DFT results

1. HI* → H* + I* on PF3-precovered Mo(110) (3.6 PF3/nm²), 1.12 nm² cell: optB88-vdW//rev-vdW-DF2 (remark: the same calculation in rev-vdW-DF2 missed its lab check on clean surfaces' barriers; any barrier to entering the layer is left out; the saddle is mainly another motion than the bond's breaking) TS energy vs. gas-phase reactant -1.01 eV
2. CH3CH(CH3)OH* → CH3CH(CH2)OH* + H* on Cp-precovered Ru(0001) (1.9 Cp/nm²), 1.59 nm² cell: rev-vdW-DF2 (remark: this method missed its lab check on clean surfaces' barriers; any barrier to entering the layer is left out) TS energy vs. gas-phase reactant -0.01 eV
3. reaction Rh(C2H4)2(acac)* → Rh(C2H4)(acac)* + C2H4* on Rh(211) precovered with 5.6 CH3 per nm², 1.78 nm² cell, acac: acetylacetonate: RPBE//rev-vdW-DF2 (remark: DFT didn't follow the whole path) TS energy vs. gas-phase reactant 3.29 eV